1. Li2RbI3 (#44): DD-r2SCANH with spin-orbit coupling excess of the least direct gap over the band gap by DD-r2SCANH 0.00 eV
2. SnGe2Si3 (#164): r2SCAN meta-GGA shear modulus 51 GPa, Young's modulus 124 GPa
3. Nb2Fe2SnTe (P-4m2), (201) surface, no spin: r2SCAN+rVV10 (remark: may be polar) surface energy 2.37 J/m²
4. Ni2CaSi2 (#139): r2SCAN+rVV10 shear modulus 64 GPa, Young's modulus 163 GPa
5. Tb4Ba3O9 (#4): HSE06 hybrid DFT (remark: 4f levels left out) calculated least direct gap 4.68 eV
6. Fe2ErB2C (#139): r2SCAN meta-GGA (remark: 4f moments left out) net magnetic moment 0.00 μB per atom
7. Nb3TeI3Cl4 (#156): r2SCAN+rVV10 formation energy -1.09 eV per atom
8. FeLi2F4 (#139): r2SCAN+U volume 10.3 Å³ per atom
9. PtIrHfScSb2 (#160), gap: G0W0, wavelength: 365, period: 100, width: 30, height: 150: r2SCAN with the gap of G0W0 from r2SCAN, with independent particles film's refractive index n at 365 nm 3.62, film's extinction coefficient k at 365 nm 2.47
10. Ra3PbO (P63/mmc), temperature: 300, bands: hse06, doping: 20: Boltzmann transport with scattering in proportion to the density of states (r2SCAN's bands fitted to HSE06's, with spin-orbit coupling) Seebeck coefficient with 10²⁰ electrons per cm³ at 300 K, with scattering in proportion to the density of states -2 μV/K, Seebeck coefficient with 10²⁰ holes per cm³ at 300 K, with scattering in proportion to the density of states 0.0 μV/K
11. Al4GaN5 (#160), temperature: 300, grain: 20: Boltzmann equation in r2SCAN mean lattice thermal conductivity at 300 K by the Boltzmann equation in r2SCAN 148.85 W/(m K), lattice thermal conductivity in its worst direction at 300 K by the Boltzmann equation in r2SCAN 64.76 W/(m K), ratio of the best direction's lattice thermal conductivity to the worst's at 300 K by the Boltzmann equation in r2SCAN 2.95, mean width of the phonons, as a share of their frequency, at 300 K by the Boltzmann equation in r2SCAN 0.22 %, share of the lattice thermal conductivity that is tunnelling between modes at 300 K by the Boltzmann equation in r2SCAN 0.09 %, mean lattice thermal conductivity in r2SCAN at 300 K in grains of 20 nm 21.0 W/(m K)
12. Zn2CdS3 (#9): r2SCAN meta-GGA density 4.40 g/cm³, energy above competing phases 10 meV/atom, cohesive energy 3.06 eV/atom
13. SiO2 (#137): r2SCAN meta-GGA bulk modulus 209 GPa [experiment: SiO2 (amorphous): bulk modulus = 36.9 GPa]
14. MnGaAl2Sb3Se (R3m): HSE06 hybrid DFT formation energy -0.43 eV per atom
15. Ba3LaInP4 (P-43n): HSE06 hybrid DFT calculated band gap 1.40 eV
16. Be4HgTe5 (#82): HSEsol volume 23.8 Å³ per atom
17. FeCoB2 (Pmmn): r2SCAN meta-GGA shear modulus 168.9 GPa, Young's modulus 419 GPa
18. Rh4Pd6CdSi5 (Pm), (100) surface: DFT (PBEsol) surface energy 1.73 J/m²
19. WInBaKO6 (#216): HSE06 hybrid DFT calculated band gap 4.57 eV
20. MgNa6Cl8 Suzuki phase: a learned potential, Reuss's bound at 300 K, on a structure that the potential relaxed and DFT didn't Reuss bulk modulus at 300 K by a learned potential 21.7 GPa
21. In3AsS3 (#8): phonons at Γ and the response to a field (r2SCAN+rVV10) static permittivity, as AMSET was given it 13.2, polar phonon's effective energy 18 meV
22. γ′-V2O5: r2SCAN+U density 3.13 g/cm³, energy above competing phases 19 meV/atom [experiment: V2O5 (orthorhombic, Pmmn): density = 3.35 g/cm³ (theoretical density)]
23. Mg5ZnSb2As2 (P3m1): HSE06 hybrid DFT calculated least direct gap 1.14 eV
24. AlBe3PSe3 (#26): a fit to the RPA's screening (on r2SCAN's bands) inverse range of the screening 1.25 Å⁻¹